DFT results

crystal & symmetry & functional & magnetic moment [μ_B/atom] \\
\hline
orthorhombic potassium dihydrogen arsenate & - & r2SCAN meta-GGA & 0.00 \\
monoclinic Na₅PbH & #12 & r2SCAN meta-GGA & 0.00 \\